Calculated properties

the aqueous cleavage of the Si-Ge bond of SiH(GeH3)F-GeH3 (a cluster model of SiGe) by HF2⁻, 3 further explicit waters, etchant at 1 mol/L, associative path by ωB97M-V/SMD//B3LYP-D4 (remark: this method missed its lab check; no saddle was found, so a constrained structure stands in for it) => electronic energy of transition state 1 (silicon–fluorine bond formation) referenced to the infinitely separated reactants -22.4 kJ mol⁻¹, electronic energy of the second transition state (Si–Ge bond breaking) with respect to the isolated reactants -8.7 kJ mol⁻¹
Si-O bond breaking by HF (aqueous, SiO_xN_y cluster model SiF₃-OSi(NH₂)₃), associative pathway, 3 additional explicit waters, etchant concentration 1 mol/L by ωB97M-V/SMD//B3LYP-D4 (remark: this method missed its lab check; no saddle was found, so a constrained structure stands in for it) => electronic energy of transition state 1 (silicon–oxygen bond formation) referenced to the infinitely separated reactants -50.9 kJ mol⁻¹
the aqueous cleavage of the Ge-O bond of GeCl3-OGeH3 (a cluster model of GeO2) by water, 3 further explicit waters, in pure water, associative path by ωB97M-V/SMD//B3LYP-D4 (remark: this method missed its lab check; the vibrations don't confirm a saddle) => electronic energy of transition state 1 (germanium–oxygen bond formation) referenced to the infinitely separated reactants -16.0 kJ mol⁻¹, electronic energy of the fourth transition structure (breaking of the Ge–O bond) measured from the reactants at infinite separation -16.8 kJ mol⁻¹
rupture of the Si–O linkage of Si(OSiH₃)F₂-OSiH₃ (a molecular model of SiO₂) in water on attack by HO₂⁻ (whose O–O linkage stays intact), associative pathway, 3 additional explicit waters, etchant concentration 1 mol/L by ωB97M-V/SMD//B3LYP-D4 (remark: this method missed its lab check; no saddle was found, so a constrained structure stands in for it) => electronic energy of transition state 1 (silicon–oxygen bond formation) referenced to the infinitely separated reactants -28.5 kJ mol⁻¹